crystal & space group & functional & calculated band gap [eV] \\
\hline
IrZnIn2 & P63/mmc & DFT-LDA & 0.00 \\